Calculated properties

formation of cyclo[CH(O)CHCH₂CHCHCH]* and H* from cyclo[CH(O)CHCH₂CH₂CHCH]* on the Rh(211) facet by RPBE//rev-vdW-DF2 (remark: not checked against measurements) -> reaction energy for separately adsorbed reactants and products -0.41 eV
LaRhIn₂ (space group Cmcm), relaxed using the r2SCAN functional, a the shortest axis and b the longest by LAK -> ballistic conductance per unit area across the (001) plane 0.400 ×10¹⁵ S/m², ballistic conductance per unit area across the (100) plane 0.336 ×10¹⁵ S/m², ballistic conductance per unit area across the (010) plane 0.326 ×10¹⁵ S/m², ballistic conductance per unit area across the (110) plane 0.346 ×10¹⁵ S/m², ballistic conductance per unit area across the (101) plane 0.361 ×10¹⁵ S/m², ballistic conductance per unit area across the (011) plane 0.392 ×10¹⁵ S/m²
non-crystalline Al₂O₃ with 7.2 surface OH groups per square nanometer, reaction O-H* + SiMe3(OMe) → O-SiMe3* + MeOH (SiMe3(OMe) = methoxytrimethylsilane), in-plane cell area 1.11 nm², pressure of the gas 10 Pa by transition-state theory on ωB97M-V//r2SCAN+rVV10 (remark: r2SCAN+rVV10 missed its lab check on sticking probabilities; crowded by its periodic images; one patch of a glass that a learned potential made; the slab has a lower form) -> log10 of the net rate per site in s⁻¹ at 150 °C, ignoring competing reactions -4.2, log10 of the net rate per site in s⁻¹ at 250 °C, ignoring competing reactions -3.8, log10 of the net rate per site in s⁻¹ at 350 °C, ignoring competing reactions -3.5, log10 of the net rate per site in s⁻¹ at 450 °C, ignoring competing reactions -3.3
AbC AcB-stacked antiparallel bilayer HfS₂, under -4% biaxial strain, stacking listed bottom to top, anions in uppercase by LDA (remark: not checked against measurements) -> valence-band maximum (VBM) vs. vacuum above the slab -5.884 eV, E_CBM − E_vac (top side) -5.651 eV
Si-terminated IrSi(011) slab with one Br atom substituted for Si in its uppermost atomic plane, off-site relaxation of Br, indices for a cell with b < a < c by rev-vdW-DF2 -> height of Br relative to the top atomic plane of the clean surface 1.15 Å, shift of Br from its lattice site 1.87 Å, Br–Ir nearest-neighbour distance 2.52 Å, Bader effective charge of Br -0.26 e, max. host atom displacement 0.30 Å
solid Ta(C2H6Te)Cl5 (C2H6Te has SMILES C[Te]C), molecular crystal, space group Cmc21, 2 formula units per primitive cell by rev-vdW-DF2 -> crystal density 3.248 g cm⁻³, shortest of the three unit-cell edge lengths 8.146 Å, lattice constant along the cell axis of intermediate length 10.796 Å, greatest of the three unit-cell edge lengths 11.995 Å, lowest optical phonon frequency at Γ 13 cm-1
thermal ALD of Ru on Ru(0001) from Ru(CO)5, then O2, then H2, doses: 10 Pa for 2 s then 100 Pa for 10 s then 100 Pa for 10 s, with 5 s purges by a mean-field microkinetic model on optB88-vdW//rev-vdW-DF2 (worse than guessing on published processes) (remark: this model missed its lab check; the model has no sink for the precursor's carbon, so any that stays limits growth; unlimited, CVD-like growth from an endless supply of gas) -> net Ru gain per ALD cycle at a substrate temperature of 100 °C 11 atoms/nm², net Ru gain per ALD cycle at a substrate temperature of 200 °C 5600 atoms/nm²
isolated neutral Ne–Au diatomic system, state: lowest found, ratio: interaction energy / unscreened nuclear repulsion energy by scalar-relativistic r2SCAN (remark: not checked against measurements) -> screening function at r = 1.2 Å 0.00396, screening function at r = 1.3 Å 0.00270, screening function at r = 1.4 Å 0.00184, screening function at r = 1.5 Å 0.00125, screening function at r = 1.6 Å 0.000856, screening function at r = 1.8 Å 0.000412
reduced-density amorphous InGaZnO₄ (ρ = 5.24 g cm⁻³), O atom (bonded to 2 Ga and 2 Zn; to 2 Ga and 1 Zn without the defect; 2.90 Å from the defect) at an O vacancy (charge +2; the missing O was bonded to 1 In, 1 Ga and 1 Zn; nearest metals In at 1.8 Å, Zn at 2.1 Å, Ga at 2.5 Å, Zn at 2.8 Å and Zn at 3.1 Å) by HSE06 on r2SCAN geometries (remark: such values missed their lab check; a learned potential made the glass; includes a lasting rearrangement of the glass) -> oxygen-17 quadrupolar coupling C_Q -2.98 MHz
In-Ga-Zn oxide (amorphous, 4:1:1 metal atomic ratio), O atom (bonded to 3 In; 3.46 Å from the defect) at an O vacancy (charge +2; the missing O was bonded to 3 In and 1 Zn; nearest metals In at 2.4 Å, In at 2.4 Å, In at 2.5 Å, Zn at 2.5 Å and Zn at 3.2 Å) by r²SCAN (remark: not checked against measurements; a learned potential made the glass; without the cell's charged background, about 0.2 eV higher per unit of positive charge; with the core hole its sign may differ) -> initial-state ΔBE(O 1s) vs. the O mean in the defect-free film -0.23 eV, initial-state contribution to the O 1s binding energy shift, referenced to the same atom with no defect present 0.13 eV
O vacancy with 2 added H atoms near the amorphous HfO₂/amorphous In₃GaZn₂O₈ interface, in the amorphous In₃GaZn₂O₈, 0.5 Å away from interface 1 by r²SCAN (remark: one site in one model; the glass itself may hold the carrier; the passivant doesn't stay bonded at the defect; a nearby site is lower; a lower state of another sort isn't counted; includes a wider rearrangement of the stack; the same calculation in HSE06 missed its lab check) -> (+4/+2) charge transition level above the VBM of amorphous In₃GaZn₂O₈ 0.57 eV
amorphous oxide of In and Ga in the atomic ratio 1:1, Ga atom (bonded to 4 O; 2.82 Å from the defect) at interstitial H (charge -1; as a hydroxyl; nearest metals Ga at 2.5 Å, In at 2.7 Å, Ga at 2.8 Å, In at 3.1 Å and Ga at 3.3 Å) by HSE06 on r2SCAN geometries (remark: such values missed their lab check; a learned potential made the glass; it may ionize in a larger cell; metals trap two of the electrons, and in HSE06 such forms are almost never as stable as charge +1; includes a lasting rearrangement of the glass) -> ⁷¹Ga quadrupole coupling C_Q (eQV_zz/h) -9.7 MHz
amorphous Si3N4 with 4.3 NH2 and 4.3 NH per nm², reaction N-H* + MoCl5 → N-MoCl4* + HCl at a full inhibitor layer of trichloro(propyl)silane (bound by Si(nPr)Cl3 + H* → SiC3H7Cl2* + HCl; 2.6 per nm²), 1.16 nm² cell by HSE06-D3(BJ)//r2SCAN+rVV10 (remark: not checked against measurements; from a constrained structure, not a true saddle; its edge-sharing tetrahedra may be unusually reactive; one patch of a glass that a learned potential made; the slab has a lower form) -> TS energy relative to separated reactants 0.89 eV, inhibitor-induced shift in transition-state energy (inhibited minus uninhibited surface, each at its best site) 2.16 eV
Σ17 (410)[001] symmetric tilt grain boundary in rock-salt TiC by PBEsol + Landauer transport (remark: the same calculation in r2SCAN missed its lab check on pure metals' clean boundaries) -> specific resistance (resistance × area) 14.0 fΩ m², mean electron reflection probability 81.2 %, areal Landauer conductance 0.05819 ×10¹⁵ S/m²
substrate-free ZrO₂ film with a thickness of 8 cation layers, cut parallel to the (110) plane of the polar Pca21 crystal, bulk P along [001], HF surface density of 3 per 37 Å² on each of the two faces by r2SCAN+rVV10 (remark: not checked against measurements) -> average bond length d of surface F atoms with 1 cation neighbor 1.98 Å, mean q_Bader of surface F bound to 1 cation -0.74 e, mean cation–F bond length for 2-coordinate F at the surface 2.18 Å, mean Bader charge of 2-coordinate fluorine at the surface -0.78 e, mean cation–O bond length for 3-coordinate O at the surface 2.10 Å, mean Bader charge of 3-coordinate oxygen at the surface -1.31 e
monoclinic HfO₂, sulfur dopant on an oxygen site (S_{O}), charge -1, spin 1/2, on the O site with 3 Hf at a mean 2.08 Å, about C1 symmetry, nucleus: Hf with 7 O at 2.05 to 2.24 Å, 3.49 Å from the atom with the most spin by PBEsol on HSE06 geometries -> net spin within the atom's Voronoi cell 0.018 electrons